First-principles data

* sillimanite (Al2SiO5) (Pnma), C substituting for O (next to 1 Al and 1 Si), 1 in 20: GGA-PBEsol total spin moment per cell 2 Bohr magnetons, maximum local spin moment 0.925 Bohr magnetons